Calculations on a film with its surfaces parallel to the (001) planes of lutetium nitride (~10 Å thick, outermost Lu replaced by Sc) with PW91 yield an EA of 3.6 eV. Calculations on Sn<sub>2</sub>Ge<sub>2</sub>HfSi<sub>3</sub>O<sub>16</sub> (Pmm2) with PBE (remark: doubtful: it includes the strain energy of another functional's geometry) yield a ΔH<sub>f</sub> of -2.0 eV atom⁻¹. Calculations on a neutral In monovacancy in ordered InP<sub>0.75</sub>Sb<sub>0.25</sub> (P-43m) (supercell size: 32 atoms) with r2SCAN yield an average outward breathing displacement of the defect's nearest neighbours of -0.639 Å and a maximum host-atom displacement of 2.285 Å. With rVV10, we obtain for neutral Pt on the Se site (site 8 of 8) in ordered PtS<sub>0.4</sub>Se<sub>1.6</sub> (P1) (relative to the pure elements, supercell of 30 atoms) a ΔE<sub>f</sub> of 1.0 eV. Calculations on Sn2SiGe3 (Cm) with PBEsol yield a calculated density of 5.145 g cm⁻³, an average nearest-neighbor distance ⟨d<sub>NN</sub>⟩ of 2.491 Å, an a of 18.25 Å, a unit cell dimension b of 4.186 Å, a lattice parameter c of 8.396 Å and a conventional unit cell angle β of 103.4 °. Calculations on the (110) surface plane of NiPt<sub>2</sub>Co (Pmmm) (8.7 Å thin film) with PBE yield a vacuum work function of 5.3 eV. With optB86b-vdW, we obtain for Cl substituting for S in W2SSe3 (P3m1) (1 in 4) a computed largest eigenvalue gap in the neighborhood of the Fermi level of 0.629 eV and a computed HOMO-LUMO energy gap ΔE<sub>HL</sub> of 0.000 eV. With mBJ, we obtain for WTeO<sub>6</sub> (R-3) ((0001) biaxial strain ε<sub>∥</sub> = +1%, ordered-cell indexing) a computed largest eigenvalue gap in the neighborhood of the Fermi level of 2.413 eV and a computed HOMO-LUMO energy gap ΔE<sub>HL</sub> of 2.413 eV. With SevenNet-0 (machine-learned potential), we obtain for Ag<sub>2</sub>CS<sub>3</sub> (Cmc2<sub>1</sub>) a Debye characteristic temperature from elastic data of 158.1 K. Calculations on the (110) surface plane of aluminum nitride (F-43m) (13.9 Å thin film) with PET-OMAD-S (machine-learned potential) yield a surface energy of 2.3 J m-2. Calculations on the (010) surface plane of PtIrSi<sub>2</sub> (P2<sub>1</sub>/m) (5.3 Å thin film) with PBEsol yield a vacuum work function of 4.9 eV. Calculations on the (010) surface plane of ordered Ge<sub>0.25</sub>Si<sub>0.75</sub> (Pmc2<sub>1</sub>) (6.7 Å thick hydrogen-passivated film) with PBEsol yield a computed direct gap E<sub>g</sub>,dir of 0.980 eV. Calculations on the (100) surface plane of monoclinic aluminum niobate (17.4 Å thin film) with vdW-DF-cx yield an E<sub>vac</sub> − E<sub>VBM</sub> of 7.6 eV. Calculations on a sheet of InGaSeTe (P3m1) (3 layers) with HSE06@PBE (remark: doubtful) yield an E<sub>vac</sub> − E<sub>VBM</sub> of 5.3 eV. With HSE06@PBE, we obtain for the (010) surface plane of PdLi<sub>2</sub>O<sub>2</sub> (Immm) (5.7 Å thin film) a computed direct gap E<sub>g</sub>,dir of 3.251 eV. Calculations on Pb<sub>3</sub>Hg<sub>2</sub>CdNi<sub>6</sub> (P-6m2) with PBE yield an average volume per atom of 18 Å³ per atom.